Relaxed structures from a DFT study of O on Sb's site at the Sb core of the 90° Shockley partial in GaSb (F-43m)

They can include metastable forms and reference structures, such as a clean host or a free molecule. Learned potentials proposed many of the starting structures, and made any amorphous part.

The defect in the dipole's cell (Ga288OSb287, charge -1), relaxed in r2SCAN:
576
Lattice="21.2393 -21.3152 0.0118 23.7565 21.3152 -0.032 0 0 17.3492" pbc="T T T"
Ga 24.591 -17.307 0.005
Sb 24.486 -14.65 0.006
Ga 26.952 -13.711 0.004
Sb 11.875 -11.129 0.009
Sb 19.437 -11.1 0.006
Sb 26.923 -11.069 0.005
Ga 21.949 -10.21 0.006
Sb 21.989 -7.549 0.012
Sb 29.436 -7.549 0.013
Ga 16.982 -6.653 0.002
Ga 24.499 -6.653 0.011
Ga 31.924 -6.678 0.038
Ga 9.306 -6.627 0.011
Sb 9.215 -3.96 0.013
Sb 17.109 -3.989 0
Sb 24.625 -3.995 0.018
Ga 4.147 -3.107 0.008
Ga 19.663 -3.109 0.011
Ga 27.135 -3.089 0.012
Sb 20.023 -0.46 0.014
Sb 27.536 -0.452 -0.013
Ga 1.216 0.446 0.017
Ga 22.543 0.453 0.002
Sb 22.857 3.102 0.011
Sb 30.428 3.059 0.002
Sb 15.516 3.238 0.004
Ga 33.052 3.767 0.013
Ga 25.383 4.005 0.014
Ga 17.995 4.06 0.009
Sb 33.102 6.505 -0.009
Sb 18.063 6.694 0.006
Sb 25.501 6.663 0.007
Ga 28.024 7.543 0.011
Ga 35.61 7.479 -0.023
Ga 20.55 7.566 0.002
Sb 20.572 10.212 -0.002
Sb 28.063 10.207 -0.002
Ga 15.587 11.11 -0.003
Ga 23.06 11.108 -0.009
Ga 30.585 11.083 0.004
Sb 15.544 13.759 0.008
Sb 23.02 13.763 -0.02
Sb 30.559 13.756 -0.013
Ga 25.513 14.654 -0.02
Sb 31.999 -4.038 0.055
Sb 3.763 -0.45 0.089
Ga 8.599 0.431 0.075
Ga 34.462 -3.123 0.199
Ga 14.955 0.676 0.349
Sb 34.954 -0.543 0.596
Ga 12.663 0.663 1.344
Sb 37.535 -0.664 1.917
Sb 13.232 -3.864 2.002
Sb 11.877 3.157 2.023
Sb 18.356 -18.205 2.143
Ga 13.175 -6.557 2.091
Ga 37.988 -3.263 2.147
Ga 15.864 -3.046 2.148
Ga 26.275 0.46 2.145
Ga 42.43 0.452 2.061
Ga 36.89 3.83 2.144
Ga 7.027 4.056 2.119
Ga 14.286 4.155 2.136
Sb 36.873 6.545 2.144
Ga 9.413 7.596 2.1
Sb 19.278 13.739 2.145
Ga 21.751 14.643 2.141
Sb 21.635 17.296 2.115
Ga 24.105 18.197 2.123
Sb 23.72 20.851 2.115
Ga 20.852 -17.304 2.161
Sb 20.738 -14.65 2.167
Sb 28.186 -14.62 2.154
Ga 15.642 -13.81 2.169
Ga 23.233 -13.761 2.169
Sb 15.647 -11.119 2.165
Sb 23.196 -11.104 2.172
Sb 30.624 -11.093 2.151
Ga 33.123 -10.278 2.167
Ga 10.623 -10.182 2.182
Ga 18.171 -10.215 2.178
Ga 25.686 -10.202 2.177
Sb 33.115 -7.657 2.177
Sb 25.716 -7.551 2.181
Sb 10.636 -7.479 2.173
Sb 18.214 -7.54 2.188
Ga 20.744 -6.66 2.183
Ga 28.209 -6.666 2.177
Sb 5.459 -3.976 2.186
Sb 20.873 -3.995 2.195
Sb 28.306 -4.014 2.185
Ga 23.404 -3.095 2.184
Ga 30.797 -3.14 2.207
Ga 7.965 -3.024 2.225
Sb 31.074 -0.486 2.188
Sb 23.729 -0.444 2.185
Ga 18.917 0.448 2.217
Ga 5.078 0.455 2.239
Sb 4.591 3.1 2.162
Sb 19.148 3.106 2.182
Sb 26.63 3.106 2.18
Ga 21.648 3.998 2.184
Ga 29.199 3.968 2.191
Sb 29.292 6.638 2.175
Sb 21.763 6.654 2.173
Sb 14.346 6.767 2.17
Ga 31.852 7.456 2.177
Ga 16.837 7.584 2.165
Ga 24.264 7.557 2.176
Sb 16.838 10.221 2.16
Sb 24.304 10.218 2.165
Sb 31.875 10.164 2.161
Ga 19.322 11.094 2.161
Ga 26.81 11.111 2.165
Sb 26.788 13.775 2.153
Ga 29.3 14.67 2.161
Ga 35.584 -6.793 2.257
Sb 35.55 -4.173 2.335
Sb 16.421 -0.429 2.252
Sb 34.264 2.95 2.281
Sb 7.671 -0.359 2.41
Ga 33.563 0.354 2.617
Sb 12.675 -0.38 3.878
Ga 38.649 0.441 4.146
Ga 12.084 -2.978 4.227
Sb 41.219 -0.466 4.216
Ga 10.67 4.11 4.223
Sb 22.111 -18.207 4.33
Ga 24.59 -17.309 4.341
Sb 16.963 -14.66 4.33
Sb 24.473 -14.659 4.339
Ga 19.474 -13.767 4.337
Ga 26.952 -13.767 4.337
Sb 11.882 -11.117 4.347
Sb 19.445 -11.105 4.34
Sb 26.903 -11.122 4.341
Ga 14.393 -10.165 4.324
Ga 21.953 -10.217 4.342
Ga 29.385 -10.249 4.327
Sb 21.991 -7.557 4.347
Sb 29.381 -7.619 4.343
Sb 14.414 -7.47 4.301
Ga 31.88 -6.841 4.343
Ga 24.493 -6.656 4.348
Sb 31.875 -4.228 4.348
Sb 39.218 -4.074 4.328
Ga 4.109 -3.119 4.334
Sb 3.735 -0.46 4.329
Ga 29.88 0.439 4.318
Ga 1.216 0.452 4.289
Sb 15.433 3.107 4.283
Sb 38.307 3.085 4.29
Sb 8.203 3.228 4.322
Ga 17.919 3.996 4.34
Ga 40.827 3.994 4.283
Sb 10.652 6.739 4.253
Sb 18.025 6.654 4.338
Sb 25.518 6.668 4.342
Ga 20.52 7.532 4.337
Ga 35.628 7.496 4.323
Ga 13.124 7.606 4.341
Ga 28.044 7.557 4.342
Sb 13.116 10.227 4.346
Sb 20.554 10.184 4.325
Sb 28.089 10.229 4.331
Ga 23.04 11.094 4.328
Ga 30.623 11.11 4.331
Sb 23.004 13.751 4.312
Sb 30.626 13.809 4.321
Ga 18.052 14.596 4.33
Ga 25.495 14.642 4.313
Sb 25.379 17.298 4.295
Ga 20.406 18.2 4.289
Ga 16.961 -6.61 4.355
Ga 9.391 -6.51 4.352
Sb 24.615 -4 4.352
Sb 17.053 -3.936 4.37
Sb 9.415 -3.795 4.354
Ga 19.63 -3.085 4.361
Ga 27.121 -3.105 4.351
Sb 27.389 -0.452 4.355
Sb 20.001 -0.438 4.444
Ga 15.162 0.432 4.402
Ga 22.553 0.452 4.396
Sb 22.87 3.104 4.353
Sb 30.433 3.059 4.383
Ga 33.055 3.887 4.445
Ga 25.398 4.004 4.351
Sb 33.093 6.579 4.399
Ga 15.619 11.034 4.356
Sb 15.604 13.655 4.379
Ga 34.292 -3.296 4.511
Ga 8.786 0.66 4.687
Sb 33.789 -0.718 5.078
Ga 11.07 0.651 5.695
Sb 31.17 -0.668 6.34
Sb 37.687 -0.51 6.387
Ga 42.497 0.455 6.384
Sb 11.815 3.144 6.373
Ga 9.423 7.577 6.444
Sb 23.801 20.867 6.444
Sb 18.351 -18.208 6.492
Ga 20.848 -17.312 6.503
Sb 20.735 -14.654 6.51
Sb 28.182 -14.613 6.522
Ga 23.231 -13.769 6.513
Ga 15.702 -13.749 6.501
Sb 15.675 -11.077 6.49
Sb 23.189 -11.112 6.515
Sb 30.628 -11.102 6.493
Ga 10.625 -10.182 6.52
Ga 18.197 -10.199 6.508
Ga 25.679 -10.218 6.509
Ga 33.114 -10.245 6.527
Sb 25.7 -7.569 6.518
Sb 33.109 -7.621 6.537
Sb 10.636 -7.482 6.519
Sb 18.235 -7.535 6.507
Ga 20.76 -6.656 6.516
Ga 28.193 -6.706 6.515
Ga 13.172 -6.559 6.493
Sb 28.261 -4.065 6.527
Sb 5.425 -4.007 6.495
Sb 20.888 -3.997 6.517
Sb 13.222 -3.865 6.485
Ga 30.751 -3.27 6.506
Ga 37.968 -3.176 6.476
Ga 7.921 -3.051 6.499
Ga 23.417 -3.098 6.525
Ga 4.837 0.447 6.542
Sb 4.585 3.111 6.501
Sb 19.121 3.1 6.517
Sb 26.627 3.118 6.532
Ga 14.3 4.012 6.47
Ga 21.635 3.986 6.515
Ga 29.182 3.993 6.526
Ga 37.044 3.98 6.507
Ga 7.034 4.067 6.517
Sb 21.753 6.648 6.508
Sb 36.95 6.649 6.492
Sb 14.324 6.663 6.493
Sb 29.285 6.658 6.523
Ga 16.811 7.535 6.515
Ga 24.257 7.546 6.506
Sb 16.836 10.177 6.531
Sb 24.296 10.207 6.497
Sb 31.867 10.194 6.52
Ga 19.324 11.056 6.497
Ga 26.803 11.096 6.497
Sb 19.3 13.699 6.482
Sb 26.771 13.758 6.483
Ga 21.762 14.642 6.482
Ga 29.28 14.646 6.477
Sb 21.662 17.299 6.461
Ga 24.13 18.205 6.468
Ga 35.604 -6.821 6.557
Sb 35.582 -4.201 6.594
Ga 15.819 -3.005 6.564
Sb 23.781 -0.451 6.555
Sb 7.324 -0.435 6.605
Ga 18.692 0.454 6.604
Ga 26.298 0.472 6.559
Sb 34.525 3.055 6.62
Ga 31.834 7.501 6.558
Sb 16.084 -0.345 6.751
Ga 35.268 0.496 6.879
Sb 11.067 -0.411 8.205
Ga 38.921 0.441 8.501
Sb 14.449 -7.523 8.64
Sb 39.229 -4.11 8.611
Ga 11.711 -3.005 8.551
Sb 41.398 -0.468 8.592
Ga 10.682 4.094 8.562
Sb 10.644 6.724 8.614
Ga 18.06 14.569 8.641
Sb 25.406 17.315 8.644
Ga 20.415 18.183 8.63
Sb 22.113 -18.208 8.676
Ga 24.589 -17.309 8.679
Sb 24.485 -14.651 8.682
Sb 16.973 -14.643 8.676
Ga 19.482 -13.752 8.683
Ga 26.952 -13.714 8.679
Sb 11.883 -11.115 8.691
Sb 19.446 -11.089 8.684
Sb 26.922 -11.072 8.681
Ga 14.405 -10.204 8.666
Ga 21.956 -10.204 8.686
Ga 29.414 -10.197 8.661
Sb 29.435 -7.553 8.683
Sb 21.993 -7.543 8.692
Ga 31.927 -6.682 8.7
Ga 9.304 -6.625 8.686
Ga 16.988 -6.647 8.68
Ga 24.502 -6.65 8.692
Sb 9.211 -3.959 8.687
Sb 17.116 -3.984 8.679
Sb 24.625 -3.989 8.699
Sb 31.986 -4.036 8.711
Ga 4.147 -3.106 8.683
Ga 19.67 -3.103 8.693
Ga 27.138 -3.092 8.696
Sb 20.039 -0.456 8.701
Sb 27.617 -0.458 8.663
Ga 1.215 0.447 8.699
Ga 8.591 0.431 8.748
Ga 30.225 0.437 8.666
Ga 22.566 0.452 8.706
Sb 8.263 3.112 8.657
Sb 22.857 3.103 8.69
Sb 30.491 3.08 8.672
Sb 38.344 3.058 8.666
Sb 15.514 3.237 8.681
Ga 25.382 4.005 8.694
Ga 40.839 4.011 8.65
Ga 17.992 4.062 8.687
Sb 33.115 6.53 8.717
Sb 18.06 6.696 8.687
Sb 25.498 6.664 8.684
Ga 28.021 7.542 8.688
Ga 35.628 7.498 8.668
Ga 13.126 7.574 8.658
Ga 20.548 7.566 8.678
Sb 13.119 10.205 8.671
Sb 20.572 10.211 8.674
Sb 28.061 10.207 8.673
Ga 15.605 11.066 8.703
Ga 23.058 11.109 8.666
Ga 30.579 11.093 8.677
Sb 15.582 13.703 8.738
Sb 23.021 13.765 8.655
Sb 30.554 13.764 8.66
Ga 25.513 14.657 8.655
Ga 34.509 -3.287 8.801
Sb 3.762 -0.449 8.767
Ga 33.118 3.802 8.799
Ga 14.95 0.676 9.024
Sb 35.055 -0.718 9.266
Ga 12.658 0.663 10.017
Sb 37.665 -0.67 10.533
Sb 13.231 -3.863 10.678
Sb 11.874 3.156 10.7
Sb 18.381 -18.2 10.84
Ga 20.871 -17.298 10.847
Sb 20.748 -14.644 10.849
Sb 28.19 -14.61 10.831
Ga 15.648 -13.815 10.847
Ga 23.242 -13.754 10.849
Sb 15.65 -11.121 10.843
Sb 30.63 -11.074 10.83
Sb 10.636 -7.473 10.849
Ga 13.175 -6.554 10.768
Ga 38.04 -3.278 10.794
Ga 15.862 -3.046 10.824
Ga 42.481 0.462 10.807
Sb 4.592 3.105 10.839
Ga 36.912 3.81 10.847
Ga 7.028 4.063 10.796
Ga 14.284 4.153 10.813
Sb 36.881 6.532 10.824
Sb 29.296 6.632 10.846
Sb 21.761 6.657 10.849
Sb 14.347 6.764 10.849
Ga 9.416 7.61 10.779
Sb 24.302 10.22 10.839
Sb 31.867 10.193 10.84
Ga 19.328 11.089 10.842
Ga 26.808 11.114 10.839
Sb 19.289 13.732 10.832
Sb 26.786 13.777 10.829
Ga 21.761 14.638 10.825
Ga 29.296 14.677 10.835
Sb 21.649 17.29 10.809
Ga 24.117 18.196 10.811
Sb 23.755 20.853 10.827
Sb 23.204 -11.098 10.851
Ga 10.624 -10.174 10.861
Ga 18.174 -10.213 10.855
Ga 25.695 -10.195 10.855
Ga 33.124 -10.244 10.85
Sb 33.115 -7.61 10.864
Sb 18.219 -7.537 10.866
Sb 25.727 -7.545 10.859
Ga 20.75 -6.655 10.863
Ga 28.22 -6.661 10.852
Sb 5.456 -3.972 10.862
Sb 20.886 -3.99 10.876
Sb 28.311 -4.011 10.864
Ga 23.421 -3.088 10.873
Ga 30.8 -3.149 10.884
Ga 7.963 -3.022 10.901
Sb 31.201 -0.522 10.941
Sb 16.417 -0.429 10.926
Sb 23.799 -0.443 10.875
Ga 18.911 0.448 10.892
Ga 26.382 0.449 10.859
Ga 5.076 0.459 10.919
Sb 19.147 3.106 10.857
Sb 26.644 3.105 10.851
Ga 21.645 4.002 10.859
Ga 29.209 3.954 10.862
Ga 31.839 7.499 10.86
Ga 16.84 7.576 10.856
Ga 24.26 7.561 10.85
Sb 16.846 10.21 10.869
Ga 35.59 -6.772 10.95
Sb 35.585 -4.128 11.024
Sb 34.318 2.819 11.037
Sb 7.669 -0.357 11.087
Ga 33.754 0.103 11.398
Sb 12.672 -0.38 12.55
Ga 12.082 -2.977 12.901
Sb 41.181 -0.475 12.912
Ga 38.569 0.392 12.882
Ga 10.67 4.115 12.898
Sb 10.654 6.745 12.929
Sb 22.128 -18.198 13.016
Ga 24.605 -17.293 13.021
Sb 16.959 -14.67 13.01
Sb 24.491 -14.64 13.017
Ga 19.471 -13.768 13.015
Ga 26.97 -13.735 13.014
Sb 11.882 -11.123 13.021
Sb 19.446 -11.106 13.017
Sb 26.936 -11.081 13.017
Ga 14.39 -10.171 13
Ga 21.957 -10.212 13.019
Ga 29.42 -10.178 13.004
Sb 22.003 -7.552 13.024
Sb 14.413 -7.474 12.976
Sb 29.446 -7.529 13.02
Ga 31.946 -6.673 13.029
Ga 16.959 -6.612 13.031
Ga 24.51 -6.645 13.028
Ga 9.389 -6.506 13.027
Sb 39.214 -4.076 13.011
Sb 24.649 -3.989 13.035
Sb 31.991 -4.016 13.045
Sb 17.053 -3.938 13.044
Sb 9.414 -3.793 13.029
Ga 4.112 -3.118 13.017
Ga 19.629 -3.085 13.035
O 34.326 -0.868 12.984
Sb 3.746 -0.458 13.02
Ga 1.234 0.46 12.996
Sb 38.32 3.049 12.978
Sb 15.434 3.104 12.957
Sb 22.872 3.104 13.022
Sb 8.204 3.232 12.997
Ga 17.92 3.99 13.018
Ga 25.399 4.003 13.021
Ga 40.833 3.986 12.971
Sb 18.031 6.646 13.021
Sb 33.089 6.591 13.046
Sb 25.515 6.668 13.012
Ga 20.522 7.535 13.015
Ga 35.624 7.488 12.996
Ga 13.125 7.614 13.015
Ga 28.041 7.556 13.01
Sb 13.115 10.238 13.021
Sb 20.557 10.187 13.007
Sb 28.088 10.23 13.001
Ga 15.609 11.066 13.045
Ga 23.044 11.093 13.007
Ga 30.615 11.128 13.007
Sb 23.008 13.749 12.996
Sb 30.623 13.822 12.996
Ga 18.05 14.6 13.007
Ga 25.499 14.641 12.994
Sb 25.383 17.297 12.982
Ga 20.404 18.199 12.974
Ga 27.164 -3.086 13.051
Ga 34.368 -2.844 13.057
Sb 20.003 -0.439 13.111
Sb 27.551 -0.446 13.07
Ga 15.157 0.431 13.074
Ga 22.558 0.451 13.056
Sb 30.443 3.07 13.057
Ga 33.035 3.906 13.099
Sb 15.587 13.699 13.086
Ga 30.118 0.416 13.157
Ga 8.788 0.664 13.362
Ga 11.072 0.653 14.369
Ga 34.548 0.059 14.731
Sb 37.337 -0.562 15.006
Sb 11.817 3.145 15.046
Ga 37.934 -3.159 15.139
Ga 42.459 0.447 15.074
Ga 36.932 3.849 15.146
Ga 14.302 4.011 15.142
Ga 9.427 7.592 15.117
Sb 21.65 17.3 15.147
Ga 24.12 18.206 15.149
Sb 23.776 20.867 15.127
Sb 18.354 -18.211 15.174
Ga 20.851 -17.308 15.182
Sb 20.739 -14.65 15.186
Sb 28.189 -14.603 15.197
Ga 15.653 -13.803 15.173
Ga 23.237 -13.757 15.187
Sb 15.652 -11.116 15.162
Sb 23.203 -11.098 15.189
Sb 30.632 -11.083 15.166
Ga 10.623 -10.184 15.19
Ga 18.177 -10.221 15.181
Ga 25.696 -10.19 15.183
Ga 33.114 -10.22 15.194
Sb 18.225 -7.552 15.18
Sb 33.097 -7.589 15.209
Sb 10.635 -7.483 15.192
Sb 25.737 -7.536 15.193
Ga 20.752 -6.665 15.188
Ga 35.536 -6.653 15.2
Ga 13.17 -6.561 15.166
Ga 28.236 -6.642 15.194
Sb 5.43 -4.007 15.175
Sb 20.886 -4.004 15.188
Sb 28.359 -3.993 15.214
Sb 35.475 -3.988 15.237
Sb 13.22 -3.867 15.157
Ga 7.924 -3.051 15.176
Ga 23.416 -3.101 15.195
Ga 30.854 -3.082 15.226
Ga 15.815 -3.007 15.235
Sb 23.778 -0.454 15.208
Sb 31.557 -0.521 15.219
Ga 4.851 0.452 15.225
Ga 26.296 0.465 15.201
Sb 34.395 2.831 15.158
Sb 4.594 3.116 15.179
Sb 19.125 3.094 15.19
Sb 26.622 3.114 15.198
Ga 21.637 3.986 15.185
Ga 29.173 3.999 15.198
Ga 7.04 4.074 15.193
Sb 21.756 6.648 15.182
Sb 36.893 6.557 15.158
Sb 14.326 6.663 15.162
Sb 29.28 6.662 15.189
Ga 16.811 7.539 15.188
Ga 24.26 7.545 15.18
Ga 31.827 7.509 15.208
Sb 16.835 10.184 15.204
Sb 24.3 10.205 15.173
Sb 31.863 10.199 15.184
Ga 19.321 11.066 15.175
Ga 26.806 11.093 15.171
Sb 19.292 13.71 15.165
Sb 26.775 13.755 15.16
Ga 21.757 14.643 15.161
Ga 29.282 14.647 15.158
Sb 7.333 -0.434 15.284
Ga 18.685 0.451 15.269
Sb 16.079 -0.347 15.421
Sb 11.074 -0.41 16.879
Ga 38.683 0.381 17.136
Ga 11.713 -3.005 17.226
Sb 41.241 -0.47 17.219
Ga 10.685 4.096 17.234
Sb 22.116 -18.209 17.349
Sb 16.948 -14.663 17.345
Ga 14.396 -10.214 17.335
Ga 29.413 -10.192 17.337
Sb 14.443 -7.531 17.311
Sb 39.178 -4.087 17.294
Ga 30.115 0.413 17.261
Sb 38.281 3.029 17.312
Sb 8.268 3.112 17.331
Ga 40.79 3.988 17.308
Sb 10.646 6.725 17.284
Ga 13.129 7.574 17.324
Sb 13.117 10.205 17.33
Ga 18.034 14.593 17.314
Sb 25.407 17.312 17.316
Ga 20.371 18.195 17.297
Ga 19.462 -13.765 17.352
